Compound; Case; Functional; Remark; Result
O-doped AlSb (F-43m, 2.7×10²⁰ cm⁻³, 1.56% of Sb sites substituted); periodic charge-neutral dopants, lattice of the undoped crystal from vdW-corrected r2SCAN (rVV10), site point group 3m, no spin-orbit coupling; TASK on r²SCAN geometries; not checked against measurements; calculated host E_g without dopants 2.083 eV
Zn2SnO4 (P4122) with W at 3.1×10²¹ cm⁻³ on 12.5% of Zn sites; periodic neutral impurity centers of point group 2, first coordination shell of 6 O, pristine r2SCAN lattice vectors, non-SOC calculation; HSE06 on r²SCAN geometries; not checked against measurements; calculated host E_g without dopants 3.228 eV
Zn2SnO4 (P4122) with Zr on 12.5% of the Sn sites (1.5×10²¹ cm⁻³); periodic array of neutral dopants, at the undoped r2SCAN lattice, no spin-orbit coupling; LAK on r²SCAN geometries; not checked against measurements; "calculated host E_g without dopants 2.263 eV; calculated doped-supercell band gap (filled to empty bands, sampled k-points) 2.422 eV"
SiGe (F-43m) at 6.25% Mg occupancy of the Si site (1.5×10²¹ Mg atoms per cm³); periodically doped ordered alloy, neutral impurities, r2SCAN cell parameters from before doping, excluding SOC; TASK on r²SCAN geometries; not checked against measurements; calculated host E_g without dopants 1.105 eV
In2O3 (Ia-3) doped on In sites at an atomic ratio Bi/(Bi + In) = 6.25% (1.9×10²¹ cm⁻³); periodic neutral impurity centers of point group -3, first coordination shell of 6 O, pristine r2SCAN lattice vectors, non-SOC calculation; HSE06 on r²SCAN geometries; not checked against measurements; calculated host E_g without dopants 2.587 eV
BAs (F-43m) at 3.12% Be occupancy of the B site (1.1×10²¹ Be atoms per cm³); neutral dopants arranged periodically, fixed undoped r2SCAN cell, without spin-orbit interaction; r²SCAN; not checked against measurements; calculated host E_g without dopants 1.364 eV